At the r2SCAN+rVV10//rev-vdW-DF2 level, CH2CHCHC(ads) → CHCHCHC(ads) + H(ads) on Al3Sc(111) with mixed Al/Sc termination (remark: the same calculation in rev-vdW-DF2 missed its lab check) shows an activation barrier relative to the adsorbed reactant of 0.88 eV.